| Crystal | Space group | System | Functional | Remark | Result |
|---|---|---|---|---|---|
| diamond cubic Si | Fd-3m | Au on Si's site next to Se on Si's site, charge +1, spin 1, about C3v symmetry, nucleus: Si with 4 Si at 2.35 to 2.36 Å, 5.84 Å from the atom with the most spin, mean of 3 alike | PBEsol on HSE06 geometries | the ground state is unsure | local spin population from Voronoi analysis 0.021 electrons |
| HfO₂ with an interfacial layer of SiO₂ on Si₀.₅Ge₀.₅(001) strained to match silicon | - | Si dangling bond (backed by one Ge, one O and one Si) with added Cl (charge 0; 0.2 Å into the Si0.5Ge0.5 from the Si0.5Ge0.5/SiO2 interface at the channel's upper face; nearest its centre are Cl at 1.0 Å, Si at 1.0 Å and O at 2.3 Å) in a stack | PBEsol on HSE06 geometries | atoms' shifts narrowly missed their lab check; one small model of the interface; the alloy is an ordered stand-in | defect-induced initial-state Si 2p binding-energy shift for one atom 3.9 Å from the defect center (higher-valued of 2 site types at that distance) 0.12 eV; initial-state Ge 2p XPS shift produced by the defect at a single atomic site 4.0 Å from its center 0.00 eV; initial-state Si 2p XPS shift produced by the defect at a single atomic site 4.1 Å from its center 0.00 eV; initial-state Si 2p XPS shift produced by the defect at a single atomic site 4.3 Å from its center -0.02 eV; initial-state Si 2p XPS shift produced by the defect at a single atomic site 4.4 Å from its center 0.01 eV; initial-state Ge 2p XPS shift produced by the defect at a single atomic site 4.4 Å from its center 0.01 eV |
| isolated Au adatom on a 1T-SnS₂ monolayer | - | - | GGA-PBEsol | the same calculation in r2SCAN+rVV10 missed its lab check on barriers | lowest hopping diffusion barrier 0.643 eV |
| thermal Ni(CH₂CHCH₂)₂–Si₂Cl₆–H₂ ALD of NiSi onto a NiSi(010) slab terminated by both Ni and Si (axes b < a < c) | - | doses: 10 Pa for 2 s then 100 Pa for 10 s then 100 Pa for 10 s, with 5 s purges | a mean-field microkinetic model on r²SCAN+rVV10//rev-vdW-DF2 (worse than guessing on published processes) | this model missed its lab check; growth from the precursor alone may be false; the precursor already loosens a ligand as it lands; the model has no sink for the precursor's carbon, so any that stays limits growth; saturation is unsure, as dense layers rebuild the surface; unlimited, CVD-like growth from an endless supply of gas, off the film's composition, with solid C favoured | net growth per cycle (GPC) of Ni at 300 °C 39 atoms/nm²; net growth per cycle (GPC) of Si at 300 °C 0.00 atoms/nm²; net growth per cycle (GPC) of Ni at 400 °C 2200 atoms/nm²; net growth per cycle (GPC) of Si at 400 °C 0.12 atoms/nm² |
| HfO₂ (hafnia) | Pca2₁ | pair made of a substitutional Si impurity at the Hf site and a native O interstitial, charge -1, spin 1/2, about C1 symmetry, nucleus: O with 3 Hf at 2.03 to 2.14 Å, 4.55 Å from the atom with the most spin | r²SCAN on HSE06 geometries | this charge is never the stable one; the electron may be partly the host's own; in a test radical the isotropic part was over 25% off the all-electron value | isotropic part of the ¹⁷O hyperfine tensor -5.79 MHz; ¹⁷O anisotropic HFCC A_aniso (A∥ = A_iso + 2A_aniso) -3.70 MHz |
| zircon (ZrSiO₄) | - | substitutional Be impurity at the Zr site, under the most favourable growth conditions for the dopant, Δμ_Be = -4.91 eV and Δμ_Zr = -9.29 eV relative to the elemental phases | r²SCAN with HSE06 band edges | not checked against measurements | formation energy E_f of the defect with charge +2 for a Fermi level at the top of the valence band 4.38 eV; formation energy E_f of the defect with charge +1 for a Fermi level at the top of the valence band 5.61 eV; formation energy E_f of the defect with charge 0 for a Fermi level at the top of the valence band 6.45 eV; formation energy E_f of the defect with charge -2 for a Fermi level at the top of the valence band 9.28 eV; defect formation energy E^f for a mid-gap Fermi level 2.83 eV |
| Ga₂O₃ in the amorphous state | - | Ga atom (bonded to 4 O; 2.63 Å from the defect) at an O vacancy holding one H (charge +1; as H on metal; the missing O was bonded to 3 Ga; nearest metals Ga at 1.6 Å, Ga at 2.8 Å, Ga at 3.0 Å, Ga at 3.1 Å and Ga at 3.3 Å) | HSE06 on r²SCAN geometries | such values missed their lab check; a learned potential made the glass | gallium-71 quadrupolar coupling C_Q 17.6 MHz |
| overall deposition reaction Rh(CH₂CHCH₂)₃(g) + 3/2 CH₃OH(g) → Rh(s) + 3 CH₃CHCH₂(g) + 3/2 HCHO(g) | - | - | optB88-vdW//rev-vdW-DF2 | this method missed its lab check, putting depositions too far uphill | electronic energy of reaction -0.29 eV; ΔrG at 200 °C, pi = 1 bar for every gas -2.22 eV; ΔrG at 300 °C, pi = 1 bar for every gas -2.58 eV; ΔrG at 400 °C, pi = 1 bar for every gas -2.94 eV |